Simulation summary

We ran RPBE on Au_2 cluster on the clean ZrN(100) surface (lowest form found, unreacted with the surface) (remark: the same calculation in r2SCAN+rVV10 missed its lab check) and found that its average adatom–adatom binding energy per atom of the cluster, isolated-adatom reference (positive = attractive) is -0.07 eV, its E_(N−1) + E_1 − E_N (adsorbed clusters and isolated adatom) is -0.14 eV, its ΔE per atom relative to bulk metal is -0.11 eV and its mean adsorption energy per atom relative to free atoms (positive = exothermic) is 2.57 eV.
We ran binary-encounter-Bethe (BEB) theory on Hartree-Fock orbitals with an ωB97M-V threshold on gaseous MoBr2(CO)4 (name: dibromotetracarbonylmolybdenum) (remark: not checked against measurements; Hartree-Fock's electronic state may differ from DFT's) and found that its k_iz (Maxwellian, T_e = 2 eV) is 6.3e-16 m³/s, its k_iz (Maxwellian, T_e = 3 eV) is 4.8e-15 m³/s, its k_iz (Maxwellian, T_e = 5 eV) is 2.9e-14 m³/s and its k_iz (Maxwellian, T_e = 10 eV) is 1.5e-13 m³/s.